Crystal & Space group & System & experiment & Method & Result \\
\hline
Mg$_{8}$SnSi$_{3}$O$_{16}$ & #6 & - & - & mTASK & strong-absorption onset (α = 10 μm⁻¹) 5.864 eV; spectral reflectance at 589 nm 4.789 %; index of refraction at 589 nm 1.560; extinction coefficient κ (λ = 589 nm) 0.000; index of refraction at 193 nm 1.679; extinction coefficient κ (λ = 193 nm) 0.311 \\
Sr$_{2}$BiSbO$_{6}$ & #148 & - & - & B3PW91 & strong-absorption onset (α = 10 μm⁻¹) 4.498 eV; spectral reflectance at 589 nm 12.45 %; index of refraction at 589 nm 2.090; extinction coefficient κ (λ = 589 nm) 0.000; index of refraction at 193 nm 2.289; extinction coefficient κ (λ = 193 nm) 1.100 \\
chalcopyrite CuBSe$_{2}$ & - & - & - & DFT (PBEsol) & strong-absorption onset (α = 10 μm⁻¹) 2.434 eV; spectral reflectance at 589 nm 35.04 %; index of refraction at 589 nm 3.900; extinction coefficient κ (λ = 589 nm) 0.069; index of refraction at 193 nm 2.568; extinction coefficient κ (λ = 193 nm) 2.105 \\
TlHgF$_{3}$ & #221 & - & - & MS1 & strong-absorption onset (α = 10 μm⁻¹) 3.744 eV; spectral reflectance at 589 nm 11.07 %; index of refraction at 589 nm 1.997; extinction coefficient κ (λ = 589 nm) 0.000; index of refraction at 193 nm 1.955; extinction coefficient κ (λ = 193 nm) 0.505 \\
SO3 & P21/c & - & - & r2SCAN+D3(BJ) & strong-absorption onset (α = 10 μm⁻¹) 7.177 eV; spectral reflectance at 589 nm 6.659 %; index of refraction at 589 nm 1.696; extinction coefficient κ (λ = 589 nm) 0.000; index of refraction at 193 nm 2.011; extinction coefficient κ (λ = 193 nm) 0.001 \\
HfZrSi$_{4}$C$_{6}$ & #8 & - & - & DFT (PBEsol) & strong-absorption onset (α = 10 μm⁻¹) 2.172 eV; spectral reflectance at 589 nm 37.60 %; index of refraction at 589 nm 4.128; extinction coefficient κ (λ = 589 nm) 0.409; index of refraction at 193 nm 2.385; extinction coefficient κ (λ = 193 nm) 1.668 \\
WAlO$_{4}$ & #12 & - & - & DFT (PBEsol) & strong-absorption onset (α = 10 μm⁻¹) 3.169 eV; index of refraction at 589 nm 2.828; extinction coefficient κ (λ = 589 nm) 0.022; index of refraction at 193 nm 1.666 \\
La$_{2}$Si$_{2}$O$_{7}$ & #12 & at 10 GPa & La2Si2O7 (phase not stated) at ambient pressure: refractive index = 1.762 (at 589 nm, greatest principal value) & DFT (r2SCAN) & strong-absorption onset (α = 10 μm⁻¹) 6.252 eV; spectral reflectance at 589 nm 8.825 %; index of refraction at 589 nm 1.845; extinction coefficient κ (λ = 589 nm) 0.000; index of refraction at 193 nm 2.443; extinction coefficient κ (λ = 193 nm) 0.300 \\
Be$_{2}$Zn$_{2}$STe$_{3}$ & #25 & - & - & DFT (PBEsol) & strong-absorption onset (α = 10 μm⁻¹) 2.800 eV; spectral reflectance at 589 nm 28.35 %; index of refraction at 589 nm 3.275; extinction coefficient κ (λ = 589 nm) 0.080; index of refraction at 193 nm 1.648; extinction coefficient κ (λ = 193 nm) 2.678 \\
CsCaSbCl$_{6}$ & #149 & +1% biaxial strain in the (0001) plane, other dimensions held & - & DFT (PBEsol) & strong-absorption onset (α = 10 μm⁻¹) 3.564 eV; spectral reflectance at 589 nm 10.92 %; index of refraction at 589 nm 1.987; extinction coefficient κ (λ = 589 nm) 0.000; index of refraction at 193 nm 1.114; extinction coefficient κ (λ = 193 nm) 0.189 \\
Cu$_{2}$C$_{2}$N$_{2}$SeS & #156 & - & - & DFT (PBEsol) & strong-absorption onset (α = 10 μm⁻¹) 3.052 eV; spectral reflectance at 589 nm 20.38 %; index of refraction at 589 nm 2.646; extinction coefficient κ (λ = 589 nm) 0.019; index of refraction at 193 nm 1.967; extinction coefficient κ (λ = 193 nm) 0.756 \\
rhombohedral S & R-3 & -0.75% biaxial strain in the (11-20) plane & unstrained S (Fddd): refractive index = 2.038 (native sulphur) & GW (G0W0 from PBEsol) & strong-absorption onset (α = 10 μm⁻¹) 4.624 eV; spectral reflectance at 589 nm 16.15 %; index of refraction at 589 nm 2.344; extinction coefficient κ (λ = 589 nm) 0.000; index of refraction at 193 nm 2.289; extinction coefficient κ (λ = 193 nm) 1.480 \\